Q: What does vdW-DF give for rhombohedral MgSc$_{2}$Se [R-3m, rhombohedral]?
A: The formation energy per atom is -0.75 eV per atom.

Task: estimate the MS-PBEl result for Cr6Al2GaC3 [C2/m] (remark: doubtful).
Answer: formation energy per atom 0.00 eV per atom

Q: What does HSE06 give for orthorhombic V$_{3}$Pt$_{5}$ [Amm2, orthorhombic]?
A: The formation energy per atom is -0.55 eV per atom.

Q: What does r2SCAN give for BeZn3Te4 [Pm]?
A: The formation energy per atom is -0.52 eV per atom.

Task: estimate the LDA result for monoclinic CaPb$_{4}$Se$_{3}$S$_{2}$ [Cm, monoclinic] (remark: doubtful: it includes the strain energy of another functional's geometry).
Answer: formation energy per atom -0.87 eV per atom

Task: estimate the optB88-vdW result for tetragonal LaIrP [I4$_{1}$md, tetragonal].
Answer: formation energy per atom -1.21 eV per atom

Q: What does r2SCAN give for tetragonal In$_{3}$Ga$_{2}$As$_{5}$ [I-4m2, tetragonal]?
A: The formation energy per atom is -0.39 eV per atom.

Task: estimate the TM result for hexagonal Hf$_{4}$AlC$_{2}$Te [P-6m2, hexagonal].
Answer: formation energy per atom -0.84 eV per atom